Simulation summary

r²SCAN+rVV10//rev-vdW-DF2 run on COOH adsorbed on Ir(211) precovered with 1.8 CH2CHCH2 per nm², 1.09 nm² cell (remark: the same calculation in rev-vdW-DF2 missed its lab check on clean surfaces) finished: formation energy relative to H2O(g), CH4(g) and H2(g) = 0.79 eV, ΔΔE_ads vs. clean surface (positive = weaker binding) = 0.14 eV
optB88-vdW//rev-vdW-DF2 run on Rh(EtCp)(cyclo[CH2CHCHCHCHCH]) adsorbed on Rh(100) (remark: the same calculation in rev-vdW-DF2 missed its lab check; an adsorbate's ring lies on the surface, and has nearly left its metal; some starts fell apart, so it may be short-lived) finished: energy of formation from Rh(s), CH4(g) and H2(g) = 9.05 eV